adsorbate-free Cu (110) facet, surface Cu atom (bonded to 11 Cu, and to Co of the adsorbate; 1.2 Å below the adsorbate-free surface's top heavy atom) beside the adsorbed product of the step CoCp(CO)2 → Co(C5H5)(CO)* + CO*, coverage 0.93 × 10¹⁴ cm⁻² by r2SCAN on r2SCAN+rVV10 geometries (remark: the product may have lower forms) -> Cu Bader charge (ground state) 0.00 e, Q_Bader of Cu (final state, incl. core-hole charge) 0.53 e